First-principles data

Formula; Space group; Functional; Remark; Result
Ba6PtO5; C2/m; hybrid DFT (HSE06); -; "computed least direct gap 3.02 eV; computed band gap with spin-orbit coupling 2.90 eV; computed least direct gap with spin-orbit coupling 2.96 eV"
YbCa2SbO6; Pc; hybrid DFT (HSE06); -; computed least direct gap 4.61 eV
LiBa4CuO4(CO3)2; I-42m; hybrid DFT (HSE06); -; "computed least direct gap 3.43 eV; computed band gap with spin-orbit coupling 2.69 eV"
Bi4Ca3Sr2; P21/c; hybrid DFT (HSE06); -; "computed least direct gap 0.34 eV; computed band gap with spin-orbit coupling 0.16 eV; computed least direct gap with spin-orbit coupling 0.24 eV"
Rb2H2P2O6·2H2O; P21/c; hybrid DFT (HSE06); -; "computed least direct gap 6.68 eV; computed band gap with spin-orbit coupling 6.68 eV"
UCu2NaCl8; P-1; hybrid DFT (HSE06); -; computed least direct gap 1.02 eV
VBaAs2O8; P21/c; hybrid DFT (HSE06); -; computed least direct gap 4.17 eV
C14H16O8S; P21; hybrid DFT (HSE06); -; "computed least direct gap 5.02 eV; computed band gap with spin-orbit coupling 5.02 eV"
Sn2Mg2AsP3; C2; hybrid DFT (HSE06); -; "computed least direct gap 1.92 eV; computed band gap with spin-orbit coupling 1.89 eV; computed least direct gap with spin-orbit coupling 1.89 eV"
ZnLiRbPo2; I-4m2; hybrid DFT (HSE06); -; "computed least direct gap 1.44 eV; computed band gap with spin-orbit coupling 0.66 eV; computed least direct gap with spin-orbit coupling 0.66 eV"
Ba2TiNbS6; R-3m; hybrid DFT (HSE06); -; "computed least direct gap 0.82 eV; computed band gap with spin-orbit coupling 0.48 eV"
DyAg(C2O4)(SO4)·H2O; C2/m; hybrid DFT (HSE06); 4f levels left out; computed least direct gap 4.66 eV
NaHS3; P21; hybrid DFT (HSE06); -; "computed least direct gap 2.87 eV; computed band gap with spin-orbit coupling 2.74 eV"
C3H12Ga2N2Se7; P21; hybrid DFT (HSE06); -; "computed least direct gap 2.55 eV; computed band gap with spin-orbit coupling 2.54 eV"
NH4Cu(HSeO3)2Cl; Pnma; hybrid DFT (HSE06); -; computed least direct gap 4.04 eV
C22H32CuF2N4O6; P-1; r2SCAN+rVV10; -; computed least direct gap 2.13 eV
CaCu3O13P3; P21/m; DFT (r2SCAN); -; computed least direct gap 0.26 eV
Np2Cs2S5; Cmce; hybrid DFT (HSE06); -; computed least direct gap 0.84 eV
CaAtBr; C2/m; hybrid DFT (HSE06); -; "computed least direct gap 4.44 eV; computed band gap with spin-orbit coupling 3.60 eV; computed least direct gap with spin-orbit coupling 3.60 eV"
AgGaCl5; C2/c; hybrid DFT (HSE06); -; computed least direct gap 1.50 eV
W4Gd2O15; P-1; hybrid DFT (HSE06); -; "computed least direct gap 5.19 eV; computed band gap with spin-orbit coupling 5.11 eV"
SrCr3P4O14; P21/c; hybrid DFT (HSE06); -; computed least direct gap 3.85 eV
IrLi3F7; Cm; hybrid DFT (HSE06); -; computed least direct gap 2.12 eV
Al2Sn(BO3)2F2; I41/amd; hybrid DFT (HSE06); -; "computed least direct gap 5.35 eV; computed band gap with spin-orbit coupling 5.31 eV; computed least direct gap with spin-orbit coupling 5.33 eV"
Tm2H4Se; R-3m; hybrid DFT (HSE06); 4f levels left out; computed least direct gap 2.22 eV
Am2InSbO7; Imma; hybrid DFT (HSE06); -; computed least direct gap 2.18 eV
C15H12CdN4O4; P-1; hybrid DFT (HSE06); -; "computed least direct gap 4.27 eV; computed band gap with spin-orbit coupling 4.24 eV"
Cd2Rb2SeS2; C2/m; hybrid DFT (HSE06); -; "computed least direct gap 1.80 eV; computed band gap with spin-orbit coupling 1.77 eV"
Na3V3O8; C2/m; hybrid DFT (HSE06); -; computed least direct gap 3.00 eV
InLiTeSe; Cc; hybrid DFT (HSE06); -; "computed least direct gap 2.26 eV; computed band gap with spin-orbit coupling 2.10 eV; computed least direct gap with spin-orbit coupling 2.10 eV"
MnNa3Cl6; P21/c; hybrid DFT (HSE06); -; computed least direct gap 1.88 eV
Ni3Ta2Cs3S8; C2; r2SCAN+rVV10; -; "computed least direct gap 0.25 eV; computed band gap with spin-orbit coupling 0.21 eV"